rev-vdW-DF2//r2SCAN+rVV10 predicts that the reaction O-H* + PO(OMe)3 → O-PO(OMe)2* + MeOH (first ligand exchange) on SiO2(101) surface (α-cristobalite) bearing 4.9 OH/nm² as single silanols (1.63 nm² cell) (remark: not checked against measurements) has an energy of adsorption before reaction, with negative values for bound states of -1.07 eV, a reaction energy after desorption of the gaseous product, relative to the separated reactants of -0.55 eV, an overall reaction energy at the best site found, separated reactants to separated products of -0.63 eV, an energy of reaction from isolated reactants to adsorbed products, before any product desorbs of -0.92 eV and a ΔE_des of the gaseous product of 0.37 eV. r2SCAN+rVV10 gives the etch step (*Si)2SiF2 + HCl(g) → (*Si)SiClF2 + *SiH (HCl breaking the Si-Si back bond; once the site has reacted with 1 HF) on H-terminated Si(100)-(2×1), one H per dimer atom (1.18 nm² cell) (remark: not checked against measurements) an energy of adsorption before the reaction step (negative if bound) of -0.21 eV and an energy of reaction, separated reactants to product of -0.76 eV.